Calculated properties

DFT (r2SCAN) run on Hf solute atom at the Σ9 (114) symmetric tilt grain boundary about the [1-10] axis in body-centred cubic Mo, solute on the Mo site 2.6 Å away from the interface plane, boundary area of 0.84 nm² per solute atom (remark: this method missed its lab check) finished: impurity segregation energy with respect to the substitutional position in bulk Mo (negative = attractive) = -0.05 eV